Simulation summary

Q: What does r2SCAN+rVV10 give for the Mössbauer signal from 197Au nuclei in cesium potassium gold oxide Cs$_2$KAuO$_2$ (P4$_2$/mnm)?
A: The QS(Au) is -6.27 mm/s, the Au-site V$_{zz}$ is -59.1 ×10²¹ V/m² and the η$_Q$(Au) is 0.01.

Task: estimate the r2SCAN + SOC result for the lanthanum cobalt aluminum boride LaCo$_2$Al$_2$B (P4/mmm).
Answer: local orbital moment on La for spin quantisation along the c axis -0.003 Bohr magnetons and lanthanum orbital moment m$_{orb}$ for S ∥ a 0.005 Bohr magnetons

Q: What does HSE06 give for the P–Y complex (P$_\text{Ge}$–Y$_\text{Ge}$) in hexagonal germanium(IV) oxide?
A: The total magnetization for charge state q = +1 is 1 Bohr magnetons and the total magnetization for charge state q = 0 is 0 Bohr magnetons.

Q: What does r2SCAN+rVV10 give for the NiS(11$\bar{2}$0) [R3m]/GdVO$_4$(110) [I4$_1$/amd] interface (remark: this method failed a lab check: work of separation)?
A: The work of separation is 0.42 J m⁻².

Q: What does r2SCAN with HSE06 band edges give for a Cl dopant on an O site in calcium tantalum oxide Ca$_4$Ta$_2$O$_9$ (P2$_1$/c) (site 4e at 0.17 0.17 0.55, in the growth that favours it most) (remark: further charges may be stable)?
A: The formation energy (E$_F$ = E$_g$/2) is 0.35 eV.

Q: What does HSE06 give for interstitial Co in amorphous HfO2 (mean over sites) (remark: this method missed its lab check; a learned potential made the glass; only 2 of 5 sites gave a value)?
A: The ε$_{vert}$(+4→+3) − E$_{VBM}$ is 2.33 eV and the vertical defect level below E$_c$, charge state +4 to +3 is 3.37 eV.

Task: estimate the r2SCAN result for the Sr-Pt-Sn compound Sr$_3$Pt$_3$Sn (Cmcm).
Answer: η$_Q$(Sn) 0.18

Task: estimate the r2SCAN + SOC result for the cobalt sulfide Co$_3$S$_8$ (R$\bar{3}$).
Answer: local orbital moment on Co for spin quantisation along the c axis 0.017 Bohr magnetons

Q: What does r2SCAN with HSE06 band edges give for a Hf-on-Al antisite in calcium aluminum hafnium oxide Ca$_2$Al$_2$Hf$_2$O$_9$ (Pbcn) (in the growth that favours it most)?
A: The formation energy (E$_F$ = E$_g$/2) is 0.28 eV.

Task: estimate the r2SCAN shifted to the HSE06 gap result for the rubidium fluoride RbF$_2$ (I4/mmm).
Answer: Abbe number V$_d$ 28

Q: What does r2SCAN + SOC give for the Mn-Pd-Au compound MnPd$_2$Au (Fm$\bar{3}$m)?
A: The local orbital moment on Mn for spin quantisation along the c axis is 0.018 Bohr magnetons, the manganese orbital moment m$_{orb}$ for S ∥ a is 0.016 Bohr magnetons and the gold orbital moment m$_{orb}$ for S ∥ a is 0.009 Bohr magnetons.

Q: What does r2SCAN with HSE06 band edges give for Ru on Zr's site in ZrO2 (Pca21) (in the growth that favours it most)?
A: The formation energy in the +2 charge state with the Fermi level at the valence band maximum is -1.77 eV, the formation energy in the +1 charge state with the Fermi level at the valence band maximum is -0.76 eV, the formation energy in the 0 charge state with the Fermi level at the valence band maximum is 1.47 eV, the formation energy in the -1 charge state with the Fermi level at the valence band maximum is 4.37 eV, the formation energy in the -2 charge state with the Fermi level at the valence band maximum is 8.19 eV and the formation energy in the -3 charge state with the Fermi level at the valence band maximum is 12.93 eV.

Task: estimate the r2SCAN + SOC result for n-type conduction in ordered MgTe$_{0.8}$Se$_{0.2}$ (P3m1).
Answer: maximum PF/τ at 300 K 1.6 ×10¹⁰ W/(m K² s), maximum PF/τ at 600 K 3.0 ×10¹⁰ W/(m K² s) and maximum PF/τ at 900 K 4.4 ×10¹⁰ W/(m K² s)

Q: What does r2SCAN give for ordered Cd$_{0.2}$Zn$_{0.8}$Se (I$\bar{4}$m2)?
A: The hole polaron effective mass is 0.74 m_0.

Task: estimate the r2SCAN result for As1 F1 O4 Ti1 (C2/c).
Answer: per-axis rms displacement of Ti atoms from equilibrium at 298 K 0.078 Å, per-axis rms displacement of As atoms from equilibrium at 298 K 0.074 Å, per-axis rms displacement of O atoms from equilibrium at 298 K 0.101 Å and per-axis rms displacement of F atoms from equilibrium at 298 K 0.105 Å

Q: What does r2SCAN give for the a-SrO/4H-SiC interface (remark: a learned potential made the glass)?
A: The dielectric film density is 4.264 g/cm3 and the optical permittivity of the dielectric is 3.365.

Task: estimate the r2SCAN result for the Sr-Pd-Pt-Al compound Sr$_2$PdPtAl$_4$ (Amm2).
Answer: Pt-site V$_{zz}$ 23.3 ×10²¹ V/m² and η$_Q$(Pt) 0.45

Task: estimate the r2SCAN+rVV10 result for the Mössbauer signal from 197Au nuclei in yttrium gold telluride YAuTe$_2$ (Ima2).
Answer: QS(Au) 2.43 mm/s, Au-site V$_{zz}$ 20.4 ×10²¹ V/m² and η$_Q$(Au) 0.89

Task: estimate the HSE06 + SOC result for holes in CdC2H3PO3·H2O (Pmn21).
Answer: Seebeck coefficient at 300 K and a carrier concentration of 1e+18 cm⁻³ 633 uV/K, Seebeck coefficient at 300 K and a carrier concentration of 1e+19 cm⁻³ 434 uV/K, Seebeck coefficient at 300 K and a carrier concentration of 1e+20 cm⁻³ 239 uV/K and Seebeck coefficient at 300 K and a carrier concentration of 1e+21 cm⁻³ 64 uV/K

Task: estimate the r2SCAN result for the Mössbauer signal from 197Au nuclei in lanthanum gold germanide LaAu$_2$Ge$_2$ (I4/mmm).
Answer: QS(Au) -1.04 mm/s, Au-site V$_{zz}$ -9.78 ×10²¹ V/m² and η$_Q$(Au) 0.00

Task: estimate the r2SCAN result for Co3NiPt4 (I4/mmm).
Answer: Pt-site V$_{zz}$ 8.55 ×10²¹ V/m² and η$_Q$(Pt) 0.17

Q: What does HSE06 + SOC give for holes in Cs2PbO3 (Cmcm)?
A: The Seebeck coefficient at 600 K and a carrier concentration of 1e+21 cm⁻³ is 120 uV/K.

Q: What does r2SCAN with HSE06 band edges give for a vanadium dopant on a Mg site in As1 Mg2 N3 (Cmc2$_1$) (in equilibrium with the phases into which the crystal would decompose)?
A: The formation energy in the +3 charge state with the Fermi level at the valence band maximum is -1.34 eV, the formation energy in the +2 charge state with the Fermi level at the valence band maximum is -0.96 eV and the formation energy in the +1 charge state with the Fermi level at the valence band maximum is 0.42 eV.

Q: What does r2SCAN give for the 197Au Mössbauer spectrum of La2MnAuC (P4/mmm)?
A: The QS(Au) is 0.74 mm/s, the Au-site V$_{zz}$ is 7.02 ×10²¹ V/m² and the η$_Q$(Au) is 0.00.